Compound & Symmetry & Case & Theory & Remark & Calculated band-gap energy [eV] & experiment \\
\hline
monoclinic SnEuF₇(100) surface & P2₁, monoclinic & 11.8 Å film & r2SCAN & - & 0.7 & - \\
tetragonal Ni₂Sc₃Mg & P4/mmm, tetragonal & - & MVS & - & 0.0 & - \\
tetragonal AgNbHf(100) surface & P4/nmm, tetragonal & 8.5 Å film & HSEsol & - & 0.0 & - \\
monoclinic Mo₂WNb₂S₁₀ & Cm, monoclinic & freestanding sheet, 1 layer & HSE06+D3(BJ) & - & 0.0 & - \\
TiTaO4 & - & (010) film, about 11 Å thick (on the ordered crystal's own axes), with S for the outermost O & HSE06 & doubtful & 1.4 & - \\
Mo₄W₄Nb₃ & - & slab cut parallel to the (100) plane, about 14 Å thick (on the ordered crystal's own axes) & HISS & - & 0.0 & - \\
TiPdNiSn & F-43m & (110) surface, 6.6 Å film & PBEsol & - & 0.0 & - \\
Y3Co2 & - & (0001) film, about 12 Å thick & HSEsol & - & 0.0 & - \\
rhombohedral KBr₃(101̄0) surface & R3̄m, rhombohedral & 10.7 Å film & HSE06 & - & 3.0 & - \\
N2SI2 & P21/c & sheet, 1 layer & r²SCAN+rVV10 & - & 1.9 & - \\
orthorhombic AgPt₅Ca₆(010) surface & Cmmm, orthorhombic & 22.0 Å film & HISS & - & 0.0 & - \\
orthorhombic SnRh₆Mg₅(010) surface & Cmmm, orthorhombic & 19.7 Å film & HSE06 & - & 0.0 & - \\
trigonal Ag₂CaS₂(112̄0) surface & P3̄m1, trigonal & 4.1 Å film & GW (G₀W₀@r²SCAN) & - & 3.1 & - \\
Ga₂Cs₂As₂O & - & slab cut parallel to the (110) plane, about 8 Å thick (on the ordered crystal's own axes) & HISS & - & 2.2 & - \\
ScSb3Se4Te2 & Cm & sheet, 2 layers & LDA & doubtful: the gap is so narrow that the bands may be crossed or inverted & 0.1 & - \\
monoclinic SnPbS₂(010) surface & C2/m, monoclinic & 12.3 Å film & r2SCAN & doubtful: the cells may differ in a second way, such as a distortion that only some of them made, so their differences needn't come from the stated change & 1.2 & bulk SnPbS2 (Pnma): optical gap = 1.05 eV \\